formula & system & method & remark & result \\
\hline
single Rh adatom on monolayer MoSe2 & adsorbed without reacting with the surface & PBEsol & the same calculation in r2SCAN+rVV10 missed its lab check & binding energy against the free atom (positive if bound) 3.54 eV \\
aqueous equilibrium [MoO3(OH)]⁻ + HF ⇌ [MoO3F(H2O)]⁻ & - & ωB97M-V/SMD//B3LYP-D4 with no outer waters & not checked against measurements, and ωB97M-V/SMD's mean absolute error on binding constants is 8.1 log units & log10 of the equilibrium constant at 25 °C 3.0; standard Gibbs energy of reaction at 25 °C -17.2 kJ/mol \\